Computed values

According to LAK on r2SCAN geometries, an O atom (bonded to 2 In and 1 Ga at 1.85 to 2.06 Å) in reduced-density amorphous InGaZnO₄ (ρ = 5.24 g cm⁻³) (melt-quench model no. 2, without defects) (remark: such values missed their lab check; a learned potential made the glass) has a C_Q(¹⁷O) of 4.76 MHz. According to HSE06-D3(BJ)//r2SCAN+rVV10 with a CCSD(T) cluster correction, the etch step (*O)3GeF + H2O(g) → (*O)2GeF(OH) + *OH (H2O breaking the Ge-O back bond; Ge in place of the reacting Si atom) on α-cristobalite SiO2(101) with 4.9 single silanols per nm² (1.63 nm² cell) (remark: r2SCAN+rVV10 missed its lab check on barriers; a higher saddle may lie on the way) has a forward barrier from the adsorbed state of 1.63 eV, a ΔETS vs. isolated reactants of 0.96 eV and a backward activation energy Ea,b of 0.89 eV.